First-principles data

r2SCAN predicts that Ag2Cl6LiP [R3] (remark: doubtful) has a directionally averaged hole effective mass (harmonic mean) of 1.674 m_0.
PET-OMat-S (machine-learned potential) predicts that Co3Mo2Ni3 [P-6m2] has a stiffness matrix element C44 of 94.36 GPa, a VRH Poisson's ratio of 0.302, a longitudinal acoustic velocity (polycrystalline average) of 6.280 km/s, a polycrystalline transverse sound velocity of 3.347 km/s and a Debye temperature derived from elastic moduli of 491.5 K.
PBEsol gives Bi5SY6 [C2/m] a V/N of 28.6 Å^3/atom.
TASK predicts that Hf3NiPt2Si3 [P3m1] has a computed band gap of 1.07 eV.